We ran DFT-r2SCAN on NaFeSn2O6 (C2/c) (+0.8% biaxial strain in the (001) plane) (remark: not the ground state) and found that its net magnetization is 0.50 μB/atom.
We ran DFT-PBE on HfCrNbN3 (Imm2) (at 16 GPa) and found that its net magnetization is 0.31 μB/atom.
When tetragonal MnFePtNi5 (P4/mmm) is calculated with DFT (LDA), the net magnetization is 1.16 μB/atom.
We ran DFT-PBE on orthorhombic YFe4Co2Sn6 (Immm) and found that its net magnetization is 0.00 μB/atom.
We ran r2SCAN+rVV10 on monoclinic InCrBr3 (P2_1/c) and found that its net magnetization is 0.80 μB/atom.
When tetragonal ZrCrN2 (P4/mmm) is calculated with DFT-PBEsol, the net magnetization is 0.70 μB/atom.
We ran HSEsol on monoclinic HfTi2VO8 (Pm) (+2.4% uniaxial strain along [100]) and found that its net magnetization is 0.08 μB/atom.
We ran DFT-PBE on rhombohedral V7Fe6 (R-3m) (on the lattice of Ta7Fe6) (remark: doubtful) and found that its net magnetization is 0.65 μB/atom.